Simulation summary

r2SCAN meta-GGA run on Ag (space group Fm-3m), free-standing 0.47 nm diameter [111] nanowire, 7 atoms per repeat (remark: magnetic here, unlike the bulk, perhaps spuriously; another spin state competes) finished: Fermi-level DOS per atom = 0.584 states/(eV atom)
transition-state theory on ωB97M-V//r²SCAN+rVV10 run on β-Si3N4(0001) with surface group densities of 6.0 nm⁻² (OH) and 6.0 nm⁻² (NH), reaction N-H* + Hf(NMe2)4 → N-Hf(NMe2)3* + HNMe2 (Hf(NMe2)4 = tetrakis(dimethylamido)hafnium) at a full inhibitor layer of bis(dimethylamino)dimethylsilane (bound by SiMe2(NMe2)2 + H* → SiC4H12N* + C2H7N; 2.0 per nm²), less one molecule per cell,, A = 1.50 nm², P = 10 Pa (remark: not checked against measurements; an unconfirmed saddle; other bonds change too; the slab has a lower form; with estimated vibrations) finished: log k (base 10, k in s⁻¹) for the surface reaction from the adsorbed state at 250 °C = -5.2